DFT results

With SevenNet-0 (machine-learned potential), we obtain for TaRh [Pmma, No. 51] a bulk elastic modulus of 206 GPa.
With DFT (PBEsol), we obtain for Fe₂GaB₂ [Cmmm, No. 65] an electronic density of states near the Fermi level (within about 0.4 eV) of 0.506 states/eV per atom, a spin polarization P close to the Fermi level of -12.59 % and a largest on-site spin moment of 1.259 Bohr magnetons.
Calculations on Ca₂Ru₃CoB₄ [P4̄m2, No. 115] with hybrid DFT (HSE06) yield an electronic density of states near the Fermi level (within about 0.4 eV) of 0.232 states/eV per atom.
Calculations on ZrPd6Au2 [C2/m] with HISS yield an electronic density of states near the Fermi level (within about 0.2 eV) of 0.232 states/eV per atom.
With revPBE0, we obtain for Ruddlesden-Popper barium orthostannate [I4/mmm, No. 139] a theoretical largest spacing between adjacent energy levels near the Fermi level of 5.061 eV and a theoretical highest occupied to lowest unoccupied eigenvalue gap of 5.061 eV.
With optPBE-vdW, we obtain for SrNi2F6 [P-31m] a magnetization M of 0.44 μ_B/atom.
Calculations on a (0001)-oriented surface of RhCu₃Ga₃ [P6₃/m, No. 176] (thickness t = 6.2 Å) with DFT (r2SCAN) (remark: doubtful) yield an electronic density of states near the Fermi level (within about 0.2 eV) of 0.328 states/eV per atom.
Calculations on a (010)-oriented surface of TlHfS₂F [P2₁/m, No. 11] (thickness t = 7.3 Å) with DFT-LDA yield a conduction band minimum below the vacuum level of 3.84 eV.